Calculated properties

rSCAN predicts that trigonal ReMoWO9 (P3m1, No. 156) has a formation energy of -2.00 eV per atom.
r2SCAN+D3(BJ)-ATM predicts that TaNbS2Se2 (P3m1) (remark: doubtful: it includes the strain energy of another functional's geometry) has a formation energy of -1.11 eV per atom.
PET-MAD-S 1.6 (machine-learned potential) gives TaTi3Si4 (Pmmm) a formation energy of -0.45 eV per atom.
DFT-PBE predicts that rhombohedral ordered Ga0.6In0.4N (R-3m, No. 166) (remark: doubtful: it includes the strain energy of another functional's geometry) has a formation energy of 0.23 eV per atom.
DFT-r2SCAN gives InAgO (P4/mmm) a formation energy of -0.34 eV per atom.
SCAN gives monoclinic HfMo2N3 (Cm, No. 8) (remark: doubtful: it includes the strain energy of another functional's geometry) a formation energy of -0.90 eV per atom.
DFT-PBE predicts that hexagonal ordered W0.25Mo0.75N (P-6m2, No. 187) (remark: doubtful: it includes the strain energy of another functional's geometry) has a formation energy of -0.32 eV per atom.
PET-OMat-S (machine-learned potential) gives trigonal PbCdS2 (P3m1, No. 156) a formation energy of -0.49 eV per atom.